When the Nb solute–vacancy exchange jump into a neighboring Mo site of cubic molybdenum (space group Im-3m, no. 229) (2.73 Å jump with fractional vector 0.5, 0.5, 0.5) is calculated with PBEsol + a wind-force scattering model (remark: the same calculation in r2SCAN missed its lab check; its sign is often wrong in transition metals), the electron-wind coefficient K = Z*_wind ρ for current along the jump (negative for a push along the electron flow) is 80 uOhm cm.